Simulation summary

crystal & symmetry & method & result \\
\hline
Ir2Mg2PdSc5 & P4/mbm, No. 127 & r²SCAN & ρλ figure of merit along the worst transport axis 25.9 ×10⁻¹⁶ Ω m² \\
BaRh2O6 & P-31m & r²SCAN & ρλ figure of merit along the worst transport axis 347 ×10⁻¹⁶ Ω m² \\
AlAu4La & Cmmm, No. 65 & r²SCAN & ρλ figure of merit along the worst transport axis 16.8 ×10⁻¹⁶ Ω m² \\
CuFe4Zr5 & P4/mmm, No. 123 & r²SCAN & ρλ figure of merit along the worst transport axis 45.8 ×10⁻¹⁶ Ω m² \\
SrMgIn2 & Cmcm & r²SCAN & ρλ figure of merit along the worst transport axis 25.6 ×10⁻¹⁶ Ω m² \\
Cu2SnY & P63/mmc, No. 194 & r²SCAN & ρλ figure of merit along the worst transport axis 31.1 ×10⁻¹⁶ Ω m² \\
La2CrN3 & Immm & r²SCAN & ρλ figure of merit along the worst transport axis 488 ×10⁻¹⁶ Ω m² \\
GeNb2Pd8 & Immm, No. 71 & r²SCAN & ρλ figure of merit along the worst transport axis 83.8 ×10⁻¹⁶ Ω m² \\
Zr6MnGe2 & P-62m & r²SCAN & ρλ figure of merit along the worst transport axis 32.4 ×10⁻¹⁶ Ω m²; current spin polarisation P 32 % \\
Ti8BiSb2 & C2/m & r²SCAN & ρλ figure of merit along the worst transport axis 77.4 ×10⁻¹⁶ Ω m² \\
Au2Ga & Cmc21, No. 36 & r²SCAN & ρλ figure of merit along the worst transport axis 27.3 ×10⁻¹⁶ Ω m² \\
At4EuO12Pd & C2, No. 5 & r²SCAN & ρλ figure of merit along the worst transport axis 329 ×10⁻¹⁶ Ω m²; current spin polarisation P -39 % \\